Computed values

| Crystal | Space group | Theory | Result |
|---|---|---|---|
| Sr2CuRhO6 | I4/m | r²SCAN | density 6.08 g/cm³; energy above competing phases 25 meV/atom; cohesive energy 4.73 eV/atom; states at Fermi level 0.20 per eV per atom |
| Fr3AlCl6 | C2/c | r2SCAN+rVV10 | density 4.62 g/cm³; energy above competing phases 14 meV/atom |
| NiSeI | P3m1 | r2SCAN+rVV10 | density 6.50 g/cm³; energy above competing phases 182 meV/atom; cohesive energy 3.18 eV/atom; states at Fermi level 0.56 per eV per atom |
| Os2MnGa | Fm-3m | r²SCAN | density 15.68 g/cm³; cohesive energy 5.68 eV/atom; states at Fermi level 0.39 per eV per atom |
| V3Pd2H3 | I4/mmm | r²SCAN | density 8.06 g/cm³; cohesive energy 3.88 eV/atom |
| Ag2FeO4 | Pnma | r²SCAN | density 6.03 g/cm³; energy above competing phases 92 meV/atom; cohesive energy 3.73 eV/atom |
| KAl2H7 | P-1 | r²SCAN | density 1.48 g/cm³; cohesive energy 2.62 eV/atom |
| Bi2CdO6 | P-31m | r2SCAN+rVV10 | density 7.94 g/cm³; cohesive energy 3.51 eV/atom |